Calculated properties

Formula; Space group; Method; Result
Nb5TiCN5; P3m1; r2SCAN+rVV10; DOS near E_F (about ±0.4 eV) 0.413 states/eV per atom
Ti4S3Se3Te2; No. 156; HISS; DOS near E_F (about ±0.4 eV) 0.290 states/eV per atom
La6As2SbBi2P; No. 12; LAK; DOS near E_F (about ±0.4 eV) 0.143 states/eV per atom
Ag10SiGe; No. 44; DFT (r2SCAN); "DOS near E_F (about ±0.4 eV) 0.319 states/eV per atom; highest Γ-point phonon frequency of the simulation cell 177.8 cm^-1; energy of mixing ΔE_mix (reference states: Ag5Si and Ag5Ge, both in space group P-62m) 0.601 meV per atom"
Fe6AlGaSi4; I4/mmm; rMGGAC; DOS near E_F (about ±0.4 eV) 0.534 states/eV per atom
HfNb2Mo3N6; No. 149; DFT (LDA); DOS near E_F (about ±0.4 eV) 0.364 states/eV per atom
Nb4Co3Ir; No. 139; hybrid DFT (HSE06); "DOS near E_F (about ±0.4 eV) 0.779 states/eV per atom; Voigt–Reuss–Hill shear modulus 68.69 GPa; isotropic Young's modulus in the Voigt–Reuss–Hill (VRH) scheme 188.1 GPa; highest Γ-point phonon frequency of the simulation cell 273.8 cm^-1; energy of mixing ΔE_mix (reference states: NbIr and NbCo, both in space group P4/mmm) 16.52 meV per atom; ν_H 0.369"
MnCu; No. 123; OFR2; "DOS near E_F (about ±0.4 eV) 0.619 states/eV per atom; largest local magnetic moment (spin contribution) 3.428 μB"
Zn6S5Se; No. 12; DFT (r2SCAN); DOS near E_F (about ±0.4 eV) 0.197 states/eV per atom
CoPt2Cu; No. 12; hybrid DFT (HSE06); "DOS near E_F (about ±0.4 eV) 0.352 states/eV per atom; spin polarization near the Fermi level -20.71 %; largest local magnetic moment (spin contribution) 2.341 μB"
Ba3Ti2O6; No. 139; PBEsol+SOC; DOS near E_F (about ±0.4 eV) 0.443 states/eV per atom
Ti6AlGaC2; No. 225; HSEsol; DOS near E_F (about ±0.4 eV) 0.448 states/eV per atom
Sn5PbTe6; No. 162; DFT (LDA); "DOS near E_F (about ±0.4 eV) 0.205 states/eV per atom; Voigt–Reuss–Hill shear modulus 20.71 GPa; isotropic Young's modulus in the Voigt–Reuss–Hill (VRH) scheme 53.83 GPa; highest Γ-point phonon frequency of the simulation cell 133.7 cm^-1; ν_H 0.300; longitudinal sound velocity v_l (polycrystalline) 3.236 km s⁻¹"
La3Y3InGa2Ge3; No. 5; r2SCAN+rVV10+SOC; DOS near E_F (about ±0.4 eV) 0.668 states/eV per atom
SrZnInGa2; No. 5; OFR2; DOS near E_F (about ±0.4 eV) 0.298 states/eV per atom
ZrMo2N3; No. 129; DFT (r2SCAN); DOS near E_F (about ±0.4 eV) 0.517 states/eV per atom